Simulation summary

α-cristobalite SiO₂(101) with 4.9 NH₂ per nm², etch step (*O)3Si(NH2) + HF(g) → (*O)2SiF(NH2) + *OH (HF breaking the Si-O back bond), 1.63 nm² cell by r²SCAN+rVV10 (remark: the saddle covers only a later part of the step; the surface is metastable, as it has a lower form) => ΔE_ZPE, adsorbed reactant to TS 0.05 eV, ΔZPE (separated reactants → TS) 0.12 eV
Si(111), with one H on each top Si atom, etch step (*Si)SiBr3 + Br(g) → *Si• + SiBr4(g) (Br• breaking the last Si-Si back bond; once the site has reacted with 2 HBr), 1.15 nm² cell by r²SCAN+rVV10 => ZPE(TS) − ZPE(adsorbed state) -0.01 eV
Ge(110), with one H on each top Ge atom, etch step (*Ge)(*GeH)2GeBr + HBr(g) → (*GeH)2GeBr2 + *GeH (HBr breaking the Ge-Ge back bond), 1.36 nm² cell by r²SCAN+rVV10 => ΔE_ZPE, adsorbed reactant to TS -0.04 eV, ΔZPE (separated reactants → TS) -0.02 eV, ZPE(adsorbed reactant state) − ZPE(separated reactants) 0.03 eV, change in zero-point energy from the separated reactants to the product 0.05 eV
clean (2×2)-reconstructed GaAs(111)B surface, reaction H2O(g) → OH* + H* (dissociative adsorption) at two atoms of one trimer (bare As and bare As), 1.66 nm² cell by r²SCAN+rVV10 => change in activation energy on including ZPE, with the adsorbed state as the initial state -0.12 eV, ZPE(TS) − ZPE(separated reactants) -0.08 eV, change in the pre-reaction adsorption energy on including ZPE 0.04 eV